When CH3C adlayer on Al-terminated Ni2Al3(10-11) (slab cell with a surface area of 1.21 nm²) is calculated with rev-vdW-DF2, the electron work function at a surface coverage of 5.8 nm⁻² is 3.54 eV, the average net Bader charge on each adsorbate at 5.8 nm^-2 is -2.09 e, the electron work function at a surface coverage of 8.3 nm⁻² is 3.75 eV and the average net Bader charge on each adsorbate at 8.3 nm^-2 is -2.01 e.
When an adlayer of OH on Al/Cu-terminated θ-CuAl2(101) (1.41 nm² cell) is calculated with rev-vdW-DF2 (remark: the surface itself rearranges; at best metastable in rev-vdW-DF2; may be far too high, as forms that rebuild the surface were set aside), the electron work function at a surface coverage of 12.1 nm⁻² is 3.20 eV and the average net Bader charge on each adsorbate at 12.1 nm^-2 is -0.88 e.
We ran rev-vdW-DF2//r2SCAN+rVV10 on initially bare W(110), after adsorbing 14.2 N per nm² (0.85 nm² cell) (remark: a rebuilt layer, which a real surface needn't reach; r2SCAN+rVV10 missed its lab check on level shifts) and found that its Φ is 5.04 eV and its change in work function from the unmodified surface is 0.04 eV.
When a free-standing 1.91 nm thick (110) film of ZrSi2 (Cmcm) (32 atomic layers, both faces Si-terminated and cut 0.37 Å above the next Si layer) is calculated with RPBE on rescaled r2SCAN geometries (remark: this method missed its lab check on elements' work functions), the work function Φ is 4.82 eV.
We ran PBEsol on rescaled r2SCAN geometries on a freestanding [110]-oriented nanowire, 0.78 nm in diameter, of TaN (Fm-3m, No. 225) (14 atoms per unit cell, composition Ta7N7) (remark: this method missed its lab check on elements' work functions) and found that its work function Φ is 4.17 eV.
We ran RPBE on rescaled r2SCAN geometries on an isolated 0.64 nm thick (010) slab of Cu3Al (Pmmn, No. 59) (a shorter than b, 5 atomic layers, Al/Cu-terminated on both faces) (remark: this method missed its lab check on elements' work functions) and found that its work function Φ is 4.31 eV.
When initially clean Ag(111) after adsorption of 1.2 Br atoms per nm² (0.86 nm² slab cell) is calculated with RPBE//r2SCAN+rVV10 (remark: r2SCAN+rVV10 missed its lab check on level shifts), the Φ is 4.59 eV and the change in work function from the unmodified surface is 0.33 eV.
When an adlayer of Cp on Al-terminated NiAl(100) (1.49 nm² cell) is calculated with rev-vdW-DF2, the electron work function at a surface coverage of 2.7 nm⁻² is 3.69 eV, the average net Bader charge on each adsorbate at 2.7 nm^-2 is -2.03 e, the electron work function at a surface coverage of 3.3 nm⁻² is 3.91 eV, the average net Bader charge on each adsorbate at 3.3 nm^-2 is -1.76 e, the electron work function at a surface coverage of 4.0 nm⁻² is 4.17 eV and the average net Bader charge on each adsorbate at 4.0 nm^-2 is -1.37 e.
When initially clean Rh(100) after adsorption of 20.9 F atoms per nm² (1.15 nm² slab cell) is calculated with RPBE//r2SCAN+rVV10 (remark: a rebuilt layer, which a real surface needn't reach; its electronic state is in doubt; r2SCAN+rVV10 missed its lab check on level shifts; r2SCAN+rVV10's magnetism here may be an artefact), the Φ is 8.06 eV and the change in work function from the unmodified surface is 3.14 eV.
We ran RPBE//r2SCAN+rVV10 on I adsorbed on clean TiN(100), coverage 8.4 nm⁻² (0.71 nm² slab cell) and found that its Φ is 4.79 eV and its change in work function from the unmodified surface is 2.15 eV.
When a free-standing 0.61 nm thick (112) film of Pt2Si (I4/mmm) (3 atomic layers) is calculated with r2SCAN meta-GGA (remark: this method missed its lab check on elements' work functions), the work function Φ is 5.15 eV.
When a freestanding [2-1-10]-oriented nanowire, 0.6 nm in diameter, of Al3Ir (P6_3/mmc, No. 194) (8 atoms per unit cell, composition Al6Ir2) is calculated with RPBE on rescaled r2SCAN geometries (remark: this method missed its lab check on elements' work functions), the work function Φ is 4.15 eV.